First-principles data

We ran DD-PBE0 on HSE06 geometries on the Al_Si–Ge_Si pair in 4H-SiC (4H polytype, charge 0, spin 1/2, on the hexagonal site of Si and the hexagonal site of Si, about C1 symmetry, nucleus: C with 3 Si at 1.85 to 1.87 Å and 1 Al at 2.01 Å, with the most spin) (remark: probably depends on the cell's size) and found that its ¹³C isotropic hyperfine parameter a_iso is 10.9 MHz, its axial component b of the carbon-13 hyperfine tensor (A∥ = a + 2b) is 15.1 MHz and its Voronoi spin population of the atom is 0.146 electrons.
When the Be_C–S_C pair in diamond (C) (charge -1, spin 1/2, about Cs symmetry, nucleus: C with 4 C at 1.53 to 1.56 Å, 2.48 Å from the atom with the most spin, mean of 2 alike) is calculated with DFT-HSE06, the ¹³C isotropic hyperfine parameter a_iso is 44.6 MHz, the axial component b of the carbon-13 hyperfine tensor (A∥ = a + 2b) is 0.70 MHz, the Voronoi spin population of the atom is 0.024 electrons, the local s-channel spin population (PAW-sphere projection) is 0.005 electrons and the N_p↑ − N_p↓ in the atom's PAW sphere is 0.002 electrons.